Cu₂MgCa (Pnma) was studied in DFT-r2SCAN, where its states at the Fermi level equals 0.39 per eV per atom.